Computed values

compound, symmetry, system, method, remark, result
AlAs₈Ga₇, "F4̄3m, No. 216", "potassium interstitial (Kᵢ), an ordered alloy, with the pure elements as reservoirs", HSE, a lower state may be missing; not checked against measurements, formation energy with the Fermi level at midgap 2.63 eV; most stable charge state with the Fermi level at midgap 1 e; formation energy at the VBM for charge state +1 1.89 eV
H at an interstitial site in amorphous In-Si oxide (In:Si = 5:1 at. ratio), -, mean over sites, HSE06 (relaxed in HSE06), "a learned potential made the glass; not checked against measurements; leaves out levels buried in the valence band, so may be too shallow; some of its traps are shallow in r2SCAN, and may ionise in a larger cell", "filled KS level relative to the conduction band edge, charge state -1, as a hydroxyl next to two trapped electrons -0.86 eV"
bare Cu(111), -, "reaction Si2H6 → SiH3* + SiH3* (dissociative adsorption), 0.88 nm² cell", rev-vdW-DF2//r²SCAN+rVV10, r2SCAN+rVV10 missed its lab check on barriers; the saddle may be that of another motion, forward reaction barrier from the adsorbed state 0.13 eV; transition state energy with respect to the isolated reactants -0.72 eV; reverse activation energy -0.01 eV; overall energy barrier (largest rise from any state to a later one) 0.14 eV
amorphous In-Zn-O with In:Zn = 1:5, -, "O atom (bonded to 1 In and 3 Zn; 3.78 Å from the defect) at an O vacancy holding one H (charge +1; as H on metal; the missing O was bonded to 2 In and 2 Zn; nearest metals Zn at 2.0 Å, Zn at 2.0 Å, In at 2.2 Å, In at 2.9 Å and Zn at 3.2 Å)", HSE06 on r²SCAN geometries, such values missed their lab check; a learned potential made the glass, ¹⁷O QCC (C_Q) 2.75 MHz
Ge, -, "complex of bismuth at a substitutional site and sulfur at a substitutional site (Bi_{Ge}–S_{Ge}), at the measured lattice, charge +1, C3v symmetry, atom: the defect's S, with 3 Ge as neighbours", GGA-PBEsol, -, "largest wavenumber from the one-atom partial Hessian (rest of the 64-site supercell frozen, one k-point) 252 cm⁻¹"
monoclinic HfO₂, "P2₁/c, No. 14", "complex of silicon incorporated on the hafnium sublattice and tungsten incorporated on the hafnium sublattice (Si_{Hf}–W_{Hf}), charge 0, spin 1, about C1 symmetry, nucleus: O with 1 Si at 1.70 Å, 1 W at 2.36 Å and 2 Hf at 2.42 to 2.77 Å, 2.36 Å from the atom with the most spin", HSE, -, oxygen-17 hyperfine interaction tensor eigenvalue closest to zero -10.2 MHz; ¹⁷O principal hyperfine coupling constant (middle by magnitude) -11.2 MHz; ¹⁷O principal hyperfine coupling constant (largest in magnitude) -15.6 MHz; core contribution to the ¹⁷O Fermi contact term 0.58 MHz
AsH₃ adsorbed on the fluorinated wurtzite ZnO(101̄0) surface with a surface F density of 11.9 nm⁻², -, "coverage 0.75 per nm², intact", r²SCAN+rVV10, "the surface is metastable, as it has a lower form", "substrate deformation energy E_def,sub 0.32 eV; deformation energy of the adsorbate 0.07 eV; interaction energy between the distorted adsorbate and distorted surface -0.96 eV; nonlocal dispersion contribution to the adsorption energy -0.23 eV; adsorption-induced change in zero-point energy 0.07 eV; highest normal-mode wavenumber of the adsorbate in the harmonic approximation 2285 cm⁻¹"
SiH decomposition (SiH* → H* + Si*) over F-modified Ru(0001) with 11.8 F adatoms per nm², -, 1.02 nm² cell, r²SCAN+rVV10//rev-vdW-DF2, not checked against measurements; an adsorbed state may be short-lived, reaction energy for separately adsorbed reactants and products 0.59 eV
CaF2, Fm-3m, "O on F's site next to O on F's site, in its lowest form at each charge", DD-r²SCAN, not checked against measurements, "relaxation volume ΔV_rel of the +1 charge state, Fermi energy at the valence band edge 7.3 Å^3; V_rel (q = +1, EF = CBM) 18.7 Å^3"
protonolysis reaction Ti(OH)Br₃(g) + H₂O(g) → Ti(OH)₂Br₂(g) + HBr(g), -, -, r²SCAN-D4//ωB97X-D3(BJ), the same calculation in ωB97M-V missed its lab check on activation energies, "enthalpy of activation at 298 K (singlet pathway, from separated reactants) 21.6 kJ/mol"
a-InGaZnO (In:Ga:Zn = 5:1:6), -, "O atom (bonded to 2 In and 1 Ga; 3.87 Å from the defect) at interstitial H (charge -1; as H on metal; nearest metals Zn at 1.6 Å, In at 2.0 Å, Zn at 2.4 Å, Zn at 2.6 Å and Zn at 3.2 Å)", r²SCAN, "not checked against measurements; a learned potential made the glass; usually not the lowest form at this charge; includes a lasting rearrangement of the glass; without the cell's charged background, about 0.2 eV higher per unit of positive charge; with the core hole its sign may differ", "initial-state O 1s binding energy relative to the average for oxygen in the defect-free film -0.25 eV; O 1s BE shift (initial state only, same atom, defective minus pristine) -0.30 eV"
zinc-blende GeSi, -, "mercury incorporated on the silicon sublattice (Hg_{Si}), an ordered alloy, charge 0, spin 1, about C3v symmetry, nucleus: Ge with 3 Si at 2.37 Å and 1 Hg at 2.49 Å, 4.23 Å from the atom with the most spin", DD-PBE0 on HSE06 geometries, the ground state is unsure, Voronoi atomic spin population ρ 0.012 electrons
"fluorinated bixbyite In2O3(111), with 3.4 F per nm²", -, "ligand transfer F* + Al(CH3)3 → CH3* + AlF(CH3)2, which hands CH3 to a top In atom (originally bonded to 3 O and 3 F; already with 1 CH3 in place of as many F), 1.78 nm² cell", RPBE//r²SCAN+rVV10, not checked against measurements; other bonds change too, "reaction energy at infinite separation of both reactants and products -0.16 eV; reaction energy from the separated reactants to the adsorbed products, before desorption -1.32 eV; desorption energy (E_des) of the gas-phase product 1.16 eV"
amorphous In-Ga-Zn oxide (In:Ga:Zn = 1:3:6), -, "Ga atom (bonded to 4 O; 3.89 Å from the defect) at interstitial H (charge -1; as H on metal; nearest metals Zn at 1.6 Å, Zn at 1.7 Å, Zn at 2.8 Å, Zn at 2.8 Å and Ga at 2.9 Å)", r²SCAN, "such values missed their lab check; a learned potential made the glass; usually not the lowest form at this charge; includes a lasting rearrangement of the glass; the sign means little, as η is near 1", ⁷¹Ga C_Q -10.3 MHz; EFG asymmetry parameter η 0.96
"initially bare α-quartz SiO2(0001), closed by siloxane bridges, after replacing 2.8 O per nm² by 2 F each", -, "reaction O(surface) + 2 HF(g) → 2 F(surface) + H2O(g), 1.44 nm² cell", rev-vdW-DF2//r²SCAN+rVV10, not checked against measurements, "cumulative average reaction energy up to this coverage, starting from zero -1.57 eV; average ΔE of reaction over the coverage range from 1.4 per nm² to the present coverage -1.44 eV"
a-InGaZnO (In:Ga:Zn = 2:1:1), -, "O atom (bonded to 3 In and 1 Zn; 2.43 Å from the defect) at an O vacancy holding one H (charge -1; as H on metal; the missing O was bonded to 1 In, 1 Ga and 1 Zn; nearest metals Ga at 1.5 Å, In at 1.8 Å, Zn at 2.1 Å, In at 3.6 Å and In at 3.6 Å)", HSE06 on r²SCAN geometries, "such values missed their lab check; a learned potential made the glass; it may ionize in a larger cell; metals trap two of the electrons, and in HSE06 such forms are almost never as stable as charge +1; the sign means little, as η is near 1", ¹⁷O QCC (C_Q) -3.57 MHz
dissociation of adsorbed Hf(NH₂)F₄ into adsorbed Hf(NH)F₄ and H on the Hf/N-terminated HfN(100) surface, -, -, harmonic transition-state theory on RPBE//rev-vdW-DF2, -, "log10(kf/s⁻¹) at 200 °C -0.6; log10(kf/s⁻¹) at 300 °C 1.7; log10(kf/s⁻¹) at 400 °C 3.3; 300 °C reverse rate constant per site at unit coverages, log10(k/s⁻¹) -3.5"
dissociation of adsorbed HCHO to adsorbed HCO and H on Mo(110) with 2.3 preadsorbed acetylacetonate ligands per nm², -, "1.75 nm² cell, acac: acetylacetonate", harmonic transition-state theory on rev-vdW-DF2, this method missed its lab check on clean surfaces' barriers; the layer has a lower arrangement that the search missed, log10(kf/s⁻¹) at 200 °C 10.6; log10(kf/s⁻¹) at 300 °C 11.1; log10(kf/s⁻¹) at 400 °C 11.4
HfO₄Zr, "Pc, No. 7", "oxygen divacancy (v_{O}–v_{O}), on the O site with 2 Hf + 2 Zr neighbours at a mean 2.19 Å and the O site with 2 Hf + 2 Zr neighbours at a mean 2.19 Å, net spin 1 μB at charge +1 and 0 μB at charge 0, in a metastable form at charge +1", r²SCAN, -, configuration-coordinate difference ΔQ between the q = +1 and q = 0 equilibrium geometries 2.66 amu^½ Å; maximum atomic displacement between charge states +1 and 0 0.14 angstrom
rhombohedral BaTiO3, R3m, "vanadium (V, which isn't a vacancy) on Ti's site", r²SCAN with HSE06 band edges, such peaks were too low in GaN; this method missed its lab check on levels, PL peak position for radiative hole capture by the 0 charge state 1.46 eV
amorphous In-Zn-O with In:Zn = 2:1, -, "O atom (bonded to 4 In; 3.10 Å from the defect) at interstitial H (charge +1; as a hydroxyl; nearest metals In at 2.6 Å, In at 2.6 Å, In at 2.6 Å, In at 2.7 Å and Zn at 2.8 Å)", r²SCAN, "not checked against measurements; a learned potential made the glass; includes a lasting rearrangement of the glass; without the cell's charged background, about 0.2 eV higher per unit of positive charge; with the core hole its sign may differ", "initial-state O 1s binding energy relative to the average for oxygen in the defect-free film 0.37 eV; O 1s BE shift (initial state only, same atom, defective minus pristine) -0.15 eV"
Si2ON2, Cmc21, P on N's site, HSE, this charge state isn't settled, "shortest P–Si separation, defect charge -4 2.13 angstrom; off-center displacement of P (charge state -4) 2.37 angstrom"
subsurface N interstitial in TiSi(210) (Si/Ti termination), -, "axes b < c < a, 1.0 N atoms/nm², most stable site 2.15 to 4.3 Å deep", rev-vdW-DF2, -, N z-coordinate relative to the top atoms of the clean slab (positive towards vacuum) -3.99 angstrom; minimum N–Ti interatomic distance 1.96 angstrom; minimum N–Si interatomic distance 2.06 angstrom; N Bader charge -1.75 e
gaseous InMe2(NMe2), -, name: (dimethylamido)dimethylindium, binary-encounter-Bethe (BEB) theory on Hartree-Fock orbitals with an ωB97M-V threshold, this method missed its lab check, peak electron-impact total ionization cross section (TICS) 18.3 Å²
"Si(111), with one H on each top Si atom", -, "etch step (*Si)3Si(OCH3) + H2O(g) → (*Si)2Si(OCH3)(OH) + *SiH (H2O breaking the Si-Si back bond), 1.15 nm² cell", r²SCAN+rVV10, -, "change Δp in the outward component of the cell's electric dipole moment from the starting surface to the activated complex 0.28 e Å; Hirshfeld (stockholder) charge of the reacting oxygen atom in the activated complex -0.15 e; Hirshfeld (stockholder) charge of the reacting hydrogen atom in the activated complex 0.05 e; Δμz per cell (surface with adsorbed products − initial surface, z pointing out of the surface) 0.22 e Å"
amorphous In-Ga oxide (In:Ga = 1:5), -, "O atom (neighbours Ga at 1.93 Å (which has 5 O), Ga at 1.95 Å (5 O), In at 2.08 Å (5 O), Ga at 2.29 Å (5 O); 2.43 Å from the defect) at interstitial H (charge -1; as H on metal; nearest metals Ga at 1.5 Å, In at 2.2 Å, Ga at 2.7 Å, Ga at 3.1 Å and Ga at 3.2 Å)", r²SCAN, such values missed their lab check; a learned potential made the glass; usually not the lowest form at this charge, ¹⁷O QCC (C_Q) 2.91 MHz; EFG asymmetry parameter η 0.73
"transfer of one bromine atom from ScBr₃* to the surface, leaving ScBr₂*, on Al/Sc-terminated Al₃Sc(111) at an initial coverage of 16.4 Al* per nm²", -, 1.16 nm² cell, harmonic transition-state theory on RPBE//rev-vdW-DF2, "the barrier may be too high, as the path starts above the reactants' lowest state; may be too fast, as any rise to the separated fragments isn't counted", log10 of the reactive sticking probability at 300 °C 0.0
"unsaturated bond on a Si atom bonded to three N atoms, close to the interface of Si₃N₄ on the polar faces of Al₀.₂₅Ga₀.₇₅N", -, "1.0 Å into the amorphous Si3N4 from interface 2, the N face, (000-1), of Al0.25Ga0.75N against Si3N4, total charge 0, reaction: Si• + HF → Si-F + H", LC-ωPBE, one path at one site in one model; not checked against measurements, reaction energy from isolated reactants to isolated products -0.82 eV
YAl3N4, Cm, "interstitial B, an ordered alloy", DD-RSH-CAM, a lower state may be missing; a charge may not be stable; this method missed its lab check, E(2+/1+) - E_VBM 3.04 eV; E_CBM - E(2+/1+) 1.22 eV
GaF3(01-12) at its fivefold site, -, "reaction Ga(N2H4)* + 3 F* → Ga vacancy + GaF3(N2H4)(g) at a top Ga atom (originally bonded to 5 F), 2.01 nm² cell", r²SCAN+rVV10, not checked against measurements, desorption energy of the volatile etch product 5.59 eV
α-Al2O3, R-3c, "Tc on Al's site, charge +3, spin 1/2, about C1 symmetry, nucleus: O with 1 Tc at 1.84 Å and 3 Al at 1.93 to 2.16 Å, 1.84 Å from the atom with the most spin", HSE, -, oxygen-17 hyperfine interaction tensor eigenvalue closest to zero 7.45 MHz; ¹⁷O principal hyperfine coupling constant (middle by magnitude) 16.5 MHz; ¹⁷O principal hyperfine coupling constant (largest in magnitude) -34.8 MHz; core contribution to the ¹⁷O Fermi contact term 7.97 MHz
O-deficient site (V_O) with added F close to the a-Hf₀.₅Zr₀.₅O₂/a-SiO₂ interface, -, 0.3 Å into the amorphous Hf0.5Zr0.5O2 from interface 1, r²SCAN, one site in one model; a lower structure may be missing; not checked against measurements, "dissociation energy for release of a free F atom, EF = E_VBM of a-Hf₀.₅Zr₀.₅O₂ 3.88 eV; detachment energy of fluorine as a free atom when the Fermi level lies at midgap of amorphous Hf₀.₅Zr₀.₅O₂ 5.99 eV"